Simulation summary

Al2GaInN4 (P-42m) (pressurized to 10 GPa) was studied in DFT (LDA), where its calculated direct gap E_g,dir equals 2.338 eV.

LiNbO3-type zinc metagermanate (R3c) ([11-20] axis strained uniaxially by +2%) was studied in DFT-PBEsol, where its calculated direct gap E_g,dir equals 1.566 eV.

Within DFT-HSE06, HgPb2Se2Te (P-3m1) is found to have a calculated direct gap E_g,dir of 1.162 eV.

Within DD-r2SCANH, SnPtS (Pca2_1) is found to have a calculated direct gap E_g,dir of 1.212 eV.

Within r2SCAN+SOC, BiBr3 (C2/m) (+1% biaxial strain in the (001) plane, other dimensions held) is found to have a calculated direct gap E_g,dir of 2.161 eV.

Within r2SCAN+D4, Cd2ZnO3 (Cc) is found to have a calculated direct gap E_g,dir of 0.216 eV.

Within DD-RSH-CAM, CdBeGeS3O (P1) (+1% equibiaxial strain in (010)) is found to have a calculated direct gap E_g,dir of 3.691 eV.

Within DD-r2SCANH, HgMg5O6 (P-3m1) is found to have a calculated direct gap E_g,dir of 3.724 eV.